| formula | space group | system | method | remark | E_form [eV/atom] | experiment |
|---|---|---|---|---|---|---|
| monoclinic ZrO2 | P21/c | - | SevenNet-l3i5 (machine-learned potential) | - | -3.3 | formation enthalpy -1100 kJ/mol, or -3.8 eV/atom (monoclinic, 298 K) |
| MoZrTe4 | P21/m | - | r2SCAN | doubtful: it includes the strain energy of another functional's geometry | -0.6 | - |
| Ba2OI2 | Ibam | - | PBEsol | doubtful: it includes the strain energy of another functional's geometry | -2.3 | - |
| Sn2RhVTe6 | - | sheet | optB88-vdW | doubtful: it includes the strain energy of another functional's geometry | -0.1 | - |